First-principles data

At the MACE-MPA-0 (machine-learned potential) level, Ba2SrMgS4 in P2/m shows a bulk modulus of 47 GPa.
At the DFT-r2SCAN level, N1 Pt1 Sc1 Ti2 in I4/mcm, No. 140 (remark: doubtful: the average over energy may be far from the value at the Fermi level itself, and can even change the other way) shows a density of states within about 0.2 eV of the Fermi level of 0.365 states/eV per atom.